First-principles data

(010) SnGaAu$_{3}$ surface (space group P2$_{1}$/m, no. 11), 8.4 Å film by r2SCAN => workfunction 4.66 eV
(110) CuHfSc surface (space group I4mm, no. 107), 8.9 Å film by BLYP => average DOS within approximately ±0.2 eV of the Fermi level 0.991 states/eV per atom
(100) NbY$_{4}$N$_{5}$ surface (space group I4, no. 79), 11.2 Å film by HSE12s+SOC => theoretical energy band gap 0.00 eV
Al$_{3}$AgY$_{3}$Ge$_{2}$ (space group P31m, no. 157), neutral Y vacancy defect (v$_{\mathrm{Y}}$), 27-atom cell by HSE06 => average DOS within approximately ±0.4 eV of the Fermi level 0.350 states/eV per atom